DFT-PBEsol predicts that Ti$_{4}$Co$_{7}$Ge$_{6}$ (space group Im$\bar{3}$m) (remark: doubtful: the average over energy may be far from the value at the Fermi level itself, and can even change the other way) has a density of states within about 0.4 eV of the Fermi level of 0.768 states/eV per atom.

DFT-HSE06 predicts that the (100) face of AgZn$_{2}$GaO$_{4}$ (space group I$\bar{4}$2m) (t$_{film}$ = 7.2 Å) has a calculated band gap of 2.05 eV.

DFT (LDA) gives HgZn4S3Se2 (space group Imm2) a hole mass (harmonic mean over directions) of 0.230 m_e.

DFT-HSE06 gives the (11-20) surface of Ca3La2 (space group R-3m) (5.6 Å film) a work function of 2.78 eV.

DFT-HSE06 gives a neutral molybdenum vacancy (V$_{Mo}$) (site 2 of 4) in TaMo$_{15}$ (space group Pm$\bar{3}$m) (32-atom simulation cell) a density of states within about 0.4 eV of the Fermi level of 0.471 states/eV per atom.

DFT-PBEsol predicts that the (010) face of YScIr (space group Pnma) (t$_{film}$ = 12.7 Å) has a surface energy of 1.31 J/m2.

DFT-HSE06 predicts that the (001) surface of Sc6MnGa5 (space group Immm) (6.9 Å film) has a calculated band gap of 0.00 eV.

DFT-HSE06 predicts that the (11$\bar{2}$0) face of Ca$_{2}$LaZn$_{2}$Ga$_{2}$ (space group R$\bar{3}$m) (t$_{film}$ = 8.8 Å) has a calculated band gap of 0.00 eV.